DFT results

Crystal	Symmetry	System	Theory	Remark	Isotropic ¹³C hyperfine coupling a [MHz]	Axial ¹³C hyperfine coupling b (A∥ = a + 2b) [MHz]	Net spin on the atom (in its Voronoi cell) [electrons]	Net s spin on the atom (in its PAW sphere) [electrons]	Net p spin on the atom (in its PAW sphere) [electrons]
4H-SiC	P63mc	Al on Si's site next to Be on Si's site, 4H polytype, charge -1, spin 1, on the hexagonal site of Si and the hexagonal site of Si, about C1 symmetry, nucleus: C with 3 Si at 1.86 to 1.88 Å and 1 Be at 1.90 Å, 3.2 Å from the atom with the most spin	HSE06	the ground state is unsure	26.3	11.2	0.247	0.012	0.143